DFT results

At the DFT-r2SCAN level, Sc2ZrS3 (#194) shows a Zr quadrupolar coupling magnitude of 10.7 MHz and a highest-frequency Zr NQR line of 3.20 MHz.
At the r2SCAN+rVV10 level, SrBiCuTe3 (P21/m) shows a Bi quadrupolar coupling magnitude of 143 MHz, a highest-frequency Bi NQR line of 23.4 MHz, an electric field gradient Vzz at Cu of 2.71 ×10²¹ V/m², an EFG asymmetry (Cu) of 0.14, a Cu quadrupolar coupling magnitude of 14.4 MHz and a highest-frequency Cu NQR line of 7.22 MHz.